According to DD-PBE0 + transition-state theory with r²SCAN prefactors, interstitial H in amorphous InGaZnO4 of low density (5.24 g/cm³) (mean over samples) (remark: a learned potential made the glass; the activation energy is too high, to judge by measurements) has a lg(D / cm² s⁻¹) at 100 °C for q = +1 of -18.7, a lg(D / cm² s⁻¹) at 200 °C for q = +1 of -15.1, a lg(D / cm² s⁻¹) at 300 °C for q = +1 of -12.8 and a lg(D / cm² s⁻¹) at 400 °C for q = +1 of -11.2.